Calculated properties

P at the Σ11 (113)[1-10] symmetric tilt grain boundary in fcc Ir, substituting for Ir 1.3 Å from the boundary plane, one solute atom per 0.86 nm²; r²SCAN (remark: this method missed its lab check); segregation energy from a substitutional site in bulk Ir (negative if bound): -0.98 eV
[Hf(SO4)(H2O)7]²⁺ complex in water, square antiprismatic, singlet, ligand bound by 1 sulfuryl O; ligand, in any protonation state: sulfate; ωB97M-V/SMD//B3LYP-D4 with 12 explicit outer waters; total intrinsic atomic orbital charge on the outer waters: 0.79 e